Within r2SCAN, an In atom (bonded to 5 O and 1 H; to 6 O without the defect; 1.95 Å from the defect) at interstitial H (charge -1; as H on metal; nearest metals Zn at 1.8 Å, In at 1.9 Å, Ga at 2.6 Å, Zn at 2.7 Å and Ga at 3.4 Å) in low-density a-InGaZnO₄ model with ρ = 5.53 g·cm⁻³ (remark: such values missed their lab check, which had only other elements; a learned potential made the glass; usually not the lowest form at this charge) is found to have a ¹¹⁵In NQCC (C_Q) of 202 MHz and a quadrupole asymmetry parameter η of 0.48.
Within LDA, Al₀.₈₃Sc₀.₁₇N with 2.08% cation-site Lu doping in the layered-hexagonal (h-BN-type) phase, layers held planar (0 GPa, Al₃₉Sc₈LuN₄₈ quasirandom supercell, single configuration) (remark: the same calculation in HSE06 missed its lab check) is found to have a computed bandgap (counting any defect levels) of 2.1 eV.
A surface O atom (bonded to H and Al, and to C of the adsorbate; 1.4 Å below the adsorbate-free surface's top heavy atom) beside intact adsorbed CH2 on am-Al₂O₃ with a surface OH concentration of 7.2 per nm² (0.90 nm⁻² coverage) was studied in r²SCAN on r²SCAN+rVV10 geometries (remark: one small patch, and a learned potential made the glass; the surface is metastable, as it has a lower form; at best metastable, as a reacted form is lower; a bond of the surface opens), where its initial-state Bader charge of O (no core hole) equals -1.24 e and its Bader charge on core-ionised O, counting the hole's positive charge equals -0.76 e.
Within transition-state theory on CCSD(T)//ωB97M-V, the gas-phase reaction PH2(CF3) → PH + CHF3 (remark: not checked against measurements; the products need a change of spin) is found to have a lg(k∞/s⁻¹) at T = 200 °C of -20.1, a lg(k∞/s⁻¹) at T = 300 °C of -14.2 and a lg(k∞/s⁻¹) at T = 400 °C of -10.0.
The reaction [C5H7O2]* + Ti(NMe2)4 → NMe2* + [C5H7O2]Ti(NMe2)3 (Ti(NMe2)4 = tetrakis(dimethylamido)titanium) at a full inhibitor layer of acetylacetone (enol) (bound by Hacac + NH2* → C5H7O2* + NH3; 3.4 per nm²), less one molecule per cell, on a-Si₃N₄ with 4.3 NH₂/nm² and 4.3 NH/nm² (1.16 nm² supercell) was studied in r²SCAN+rVV10 (remark: not checked against measurements; from a constrained structure, not a true saddle; its edge-sharing tetrahedra may be unusually reactive; one patch of a glass that a learned potential made; the slab has a lower form), where its transition-state level, with the zero of energy at the separated reactants equals 3.21 eV and its activation barrier from the adsorbed state equals 3.87 eV.
A C atom (bonded to 2 H and 2 C; one of 2 alike) of intact adsorbed tricarbonyl(1,3-cyclohexadiene)ruthenium on bare Cu(111) (coverage 1.14 per nm²) was studied in r²SCAN on r²SCAN+rVV10 geometries (remark: at best metastable, as a reacted form is lower), where its initial-state Bader charge of C (no core hole) equals 0.04 e and its range of initial-state C 1s core-level shifts among like atoms (max − min) equals 0.07 eV.
Within harmonic transition-state theory on RPBE//rev-vdW-DF2, the reaction Si2* → 2 Si* on Si-terminated IrSi(011) (axes b < a < c) is found to have a log10 k_fwd (s⁻¹) at 200 °C of 11.0, a log10 k_fwd (s⁻¹) at 300 °C of 11.3, a log10 k_fwd (s⁻¹) at 400 °C of 11.5 and a lg(k_rev/s⁻¹) at 300 °C, site-normalised, unit coverages of 7.8.
Bromine trapped by the aluminum vacancy in CuAl₂ (copper dialuminide) (space group I4/mcm, #140) (Br neighboring 6 Al and 4 Cu, vacancy creation included, reference states: Br₂(g) for added Br, elemental aluminum for removed Al) was studied in r²SCAN+rVV10 on rescaled r²SCAN geometries (remark: not checked against measurements), where its heat of solution without zero-point correction equals 1.75 eV and its energy of dissolution (r2SCAN ZPVE included) equals 1.76 eV.